Calculated properties

Compound  Symmetry  Method  450 nm reflectance [%]  550 nm reflectance [%]  633 nm reflectance [%]  650 nm reflectance [%]
Au₂PtSc  P4mm  r²SCAN  49  51  44  43
Au₅SiSb  P4/mmm  r²SCAN  64  67  65  65
Au₅Ag₂Cu₄  C2/m  r²SCAN  52  63  76  80
Rh₄La₂Ge₃  Cmce  r²SCAN  49  52  50  50
PbTlCaNa  F-43m  r²SCAN  75  86  89  89
La8NiAg2  C2/m  r²SCAN  61  67  67  67
Ga₈Ir₃Tm₃  Immm  r²SCAN  48  51  49  48
Al₉Cu₂La  I4₁/amd  r²SCAN  70  76  78  78
YLaPSe  R3m  r2SCAN+rVV10  29  20  11  9
Al₇Au₂La₃  R-3m  r²SCAN  60  62  62  62
InMgLaSr  P4mm  r²SCAN  55  59  59  60
Rh₃Ca₂P₃  Immm  r²SCAN  48  48  54  55
Sn₄AgNi₃Y₂  P-4m2  r²SCAN  44  46  45  46
CoMn₂Ge  P4/mmm  r²SCAN  48  48  51  52
Th3Al2C2  I4/mmm  r²SCAN  47  56  57  57
AlZnIr₂Y₂  Ibam  r²SCAN  55  54  61  61
Re₂SbO₆  C2/c  r²SCAN  24  22  26  27
La₅Sb₄S  Immm  r2SCAN+rVV10  36  35  34  35
Al₉Rh₂Ba  P6/mmm  r²SCAN  60  61  59  58
AlZn₂La₂  Cmmm  r²SCAN  60  60  58  59
Ga₇Cu₅Mg  Imm2  r²SCAN  74  76  77  77
Fe₂MnCr  P4mm  r²SCAN  52  56  56  57
Sr2MgCu2  P4/mbm  r²SCAN  50  68  74  74
Pd₂Rh₂Ti₃  C2/m  r²SCAN  55  54  52  52
Y6Bi3Sb2Se  C2/m  r2SCAN+rVV10  39  38  39  39
Au₄Sr₃Ge₄  Immm  r²SCAN  41  49  47  48
RuCuZnGa  Pmmm  r²SCAN  37  41  48  49
Ga₂ZnIr₂NiZr₃  Amm2  r²SCAN  55  52  54  54
InRh₂Hf₂  P4/mbm  r²SCAN  46  48  47  48
Cu₂Pd₄Zr₃  C2/m  r²SCAN  48  48  48  47
Cu₂Pd₉W  P4/mmm  r²SCAN  61  63  67  67
Au₂PdLiO₄  C2/m  r²SCAN  33  36  31  32